DFT results

DD-PBE0 on HSE06 geometries predicts that an Al_Hf-F_O pair in baddeleyite-type HfO2 (charge +1, spin 1/2, on the O site with 3 Hf at a mean 2.08 Å, about C1 symmetry, nucleus: Hf with 6 O at 2.02 to 2.23 Å and 1 F at 2.21 Å, 2.19 Å from the atom with the most spin) (remark: a lower, rearranged state exists; the isotropic part lacks core polarization) has a Hf-177 isotropic HFCC of -12.9 MHz and an axial part (A∥ − A_iso)/2 of the ¹⁷⁷Hf hyperfine tensor of 0.90 MHz.